DFT results

1. VCrLiCl6 (R3): r2SCAN+rVV10 density ρ 2.87 g/cc, E_coh 3.80 eV per atom
2. Mn2NaRbO4 (Pmn21): r2SCAN+U+rVV10 maximum atomic magnetic moment μ_max 3.31 Bohr magnetons, saturation magnetisation μ_0M_s 0.00 T, energy change from FM to the most stable non-FM ordering -54 meV per magnetic atom
3. MnOHCl (P63mc): r2SCAN+U+rVV10 net spin moment 0.0 μ_B/atom
4. PtPdV6 (Pm-3): r²SCAN mean atomic volume 14 A^3/atom